* scandium(III) sulfide (No. 70), at 300 kelvin: r2SCAN 3rd-order/2nd-order force ratio in percent for thermal displacements with classical statistics 17, 4ph percentage of the scattering rate of heat-carrying modes 4, coherences' conductivity κC as a percentage of total lattice thermal conductivity 7
* SnPtY (No. 189): PBEsol+SOC Drude plasma energy 2.8 eV, rms Fermi velocity 0.45 ×10⁶ m/s, total density of states at EF (spin up + spin down) 0.31 per eV per atom, electron-phonon interaction constant λel-ph 0.20, electron-phonon coupling parameter for transport 0.24, phonon energy at which the cumulative transport electron-phonon coupling reaches half its total 10 meV